crystal & system & theory & remark & energy released on adsorbing a free atom from vacuum (positive if exothermic) [eV] \\
\hline
single Ni adatom on the bare W termination of WC(0001) & before reaction with the surface & r2SCAN+rVV10 & this method missed its lab check & 4.55 \\
single Cu adatom on Si(100)-(2×1), with one OH and one H on each dimer, and every OH on the same side of the row & before reaction with the surface & r2SCAN+rVV10 & this method missed its lab check; an atom lies within the surface & 2.33 \\
single Rh adatom on TiN(111), with a full layer of O in the places of the next N, and H on one O in three & before reaction with the surface & r2SCAN+rVV10 & this method missed its lab check; rests on an intact structure that is metastable against reacting with the surface; an idealized termination & 1.76 \\
isolated Ta adatom on single-layer MoS$_2$ & before reaction with the surface & r2SCAN+rVV10 & this method missed its lab check; rests on an intact structure that is metastable against reacting with the surface & 3.08 \\